First-principles data

Within DFT-PBEsol, ordered Cd2Sn0.5Si0.5O4 in P3m1 is found to have a hole effective mass (harmonic mean over directions) of 1.419 m_0. IrPTe in Pmn21 was studied in DFT-r2SCAN, where its hole effective mass (harmonic mean over directions) equals 0.270 m_0, its Hill-averaged shear modulus G_H equals 97.57 GPa, its Young's modulus (Voigt–Reuss–Hill average) equals 243.1 GPa, its Poisson's ratio (Voigt–Reuss–Hill average) equals 0.246 and its v_L (polycrystal) equals 5.362 km s⁻¹. Within DFT-PBEsol, Ba4Bi2S in I4/mmm is found to have a hole effective mass (harmonic mean over directions) of 0.423 m_0. C4H9NO2Se in P-1 (+1% uniaxial strain along [010]) was studied in r2SCAN+D3(BJ) (remark: doubtful), where its hole effective mass (harmonic mean over directions) equals 2.656 m_0. Ag4Y3SbO4S4 in I4mm was studied in DFT-r2SCAN (remark: doubtful), where its hole effective mass (harmonic mean over directions) equals 1.905 m_0. RbInAsH in P63mc was studied in DFT-PBEsol, where its hole effective mass (harmonic mean over directions) equals 0.153 m_0. Within LAK, KBaSb in F-43m (remark: doubtful) is found to have a hole effective mass (harmonic mean over directions) of 1.213 m_0. Within LAK, Hf4SnS3Se7 in P3m1 is found to have a hole effective mass (harmonic mean over directions) of 0.309 m_0.